Simulation summary

PBEsol gives a single W adatom on one layer of pseudomorphic Ru on W(110) (remark: not checked against measurements; the adatom is metastable, as it's lower once it enters or rearranges the surface; it may sink or react before it hops; the clean slab's structure differs between functionals; the added element's arrangement is assumed) a hopping diffusion barrier in the easiest direction of 0.749 eV and a barrier for exchange with a surface atom of 0.558 eV.

PBEsol gives a single In atom adsorbed on 4H-SiC(0001) whose top-layer Si atoms each carry one H (remark: the same calculation in r2SCAN+rVV10 missed its lab check on barriers) a hopping diffusion barrier in the easiest direction of 0.021 eV.

RPBE predicts that a single Au adatom on Mg(0001) (remark: the same calculation in r2SCAN+rVV10 missed its lab check on barriers) has a hopping diffusion barrier in the easiest direction of 0.049 eV and a barrier for exchange with a surface atom of 0.555 eV.

PBEsol predicts that a single Co adatom on Ru(0001) with Cu in a quarter of its top layer (remark: not checked against measurements; the added element's arrangement is assumed) has a hopping diffusion barrier in the easiest direction of 0.793 eV.

r²SCAN+rVV10 gives a single Si adatom on Si(100)-(2×1), with one H on each dimer atom (remark: this method missed its lab check on barriers; the search for paths was incomplete; the adatom is metastable, as it's lower once it enters or rearranges the surface; it may sink or react before it hops; a lower route may have been missed; it has partly or wholly broken a bond of the surface) a hopping diffusion barrier in the easiest direction of 1.057 eV and a hopping diffusion barrier in the second easiest direction of 1.261 eV.

r²SCAN+rVV10 gives a lone Au adatom on 3% biaxially compressed Ti(0001) (remark: not checked against measurements; the clean slab's structure differs between functionals) a hopping diffusion barrier in the easiest direction of 0.050 eV.

PBEsol gives Ga_1 on Cu(110) (remark: the same calculation in r2SCAN+rVV10 missed its lab check on barriers) a hopping diffusion barrier in the easiest direction of 0.258 eV, a hopping diffusion barrier in the second easiest direction of 0.896 eV and a barrier for exchange with a surface atom of 0.306 eV.

r²SCAN+rVV10 predicts that a single Cr adatom on Pd(111) (remark: this method missed its lab check on barriers; the slab's magnetism may be an artefact) has a hopping diffusion barrier in the easiest direction of 0.080 eV.

PBEsol gives a lone Ni atom adsorbed on Pt(111) with both in-plane lattice constants expanded by 1.5% (remark: not checked against measurements) a hopping diffusion barrier in the easiest direction of 0.258 eV.

PBEsol gives a single Mg adatom on Nb(110) (remark: the same calculation in r2SCAN+rVV10 missed its lab check on barriers) a hopping diffusion barrier in the easiest direction of 0.094 eV.

PBEsol gives a Co monomer on V(110) (remark: the same calculation in r2SCAN+rVV10 missed its lab check on barriers; functionals disagree on its spin) a hopping diffusion barrier in the easiest direction of 0.357 eV.

PBEsol gives a single Ta adatom on monolayer h-BN (remark: the same calculation in r2SCAN+rVV10 missed its lab check on barriers; functionals disagree on its spin) a hopping diffusion barrier in the easiest direction of 0.293 eV.

PBEsol gives a single Zn adatom on monolayer 1T-HfS2 (remark: the same calculation in r2SCAN+rVV10 missed its lab check on barriers) a hopping diffusion barrier in the easiest direction of 0.124 eV.

r²SCAN+rVV10 predicts that a single Co adatom on Mo(110) with 0.25 ML Pd substituted into the top layer (remark: not checked against measurements; functionals disagree on its spin; the added element's arrangement is assumed) has a hopping diffusion barrier in the easiest direction of 0.595 eV and a barrier for exchange with a surface atom of 0.733 eV.

r²SCAN+rVV10 predicts that a single Ga adatom on bare InAs(110) (remark: this method missed its lab check on barriers) has a hopping diffusion barrier in the easiest direction of 0.212 eV and a hopping diffusion barrier in the second easiest direction of 0.468 eV.

HSE06//r²SCAN+rVV10 predicts that F single adatom on wurtzite-structure ZnO (10-10), no adsorbates (remark: the same calculation in r2SCAN+rVV10 missed its lab check on barriers; the program warned about an electronic state) has a hopping diffusion barrier in the easiest direction of 0.391 eV and a hopping diffusion barrier in the second easiest direction of 1.260 eV.

RPBE gives a W monomer on the bare TiN(111) surface with Ti termination (remark: the same calculation in r2SCAN+rVV10 missed its lab check on barriers; the program warned about an electronic state; the slab's magnetism may be an artefact) a hopping diffusion barrier in the easiest direction of 0.223 eV.

RPBE gives a single Na adatom on Ag(111) (remark: the same calculation in r2SCAN+rVV10 missed its lab check on barriers) a hopping diffusion barrier in the easiest direction of 0.011 eV.

RPBE predicts that Fe_1 on Au(111) (remark: the same calculation in r2SCAN+rVV10 missed its lab check on barriers) has a hopping diffusion barrier in the easiest direction of 0.086 eV.

RPBE gives Co/NiAl(110) (single adatom, bare surface) (remark: the same calculation in r2SCAN+rVV10 missed its lab check on barriers) a hopping diffusion barrier in the easiest direction of 0.435 eV.

PBEsol predicts that a single Pd adatom on Ir(100) (remark: the same calculation in r2SCAN+rVV10 missed its lab check on barriers) has a hopping diffusion barrier in the easiest direction of 0.904 eV and a barrier for exchange with a surface atom of 1.575 eV.

r²SCAN+rVV10 predicts that P_1 on Rh(100) (remark: this method missed its lab check on barriers; the program warned about an electronic state) has a hopping diffusion barrier in the easiest direction of 1.421 eV.

r²SCAN+rVV10 gives a V monomer on Ni(111) (remark: this method missed its lab check on barriers; functionals disagree on its spin) a hopping diffusion barrier in the easiest direction of 0.075 eV.

PBEsol gives a single Al adatom on Al(111) with Ti in a quarter of its top layer (remark: not checked against measurements; the added element's arrangement is assumed) a hopping diffusion barrier in the easiest direction of 0.040 eV.

RPBE predicts that F/RuAl(110) (single adatom, bare surface) (remark: the same calculation in r2SCAN+rVV10 missed its lab check on barriers) has a hopping diffusion barrier in the easiest direction of 0.020 eV and a hopping diffusion barrier in the second easiest direction of 0.576 eV.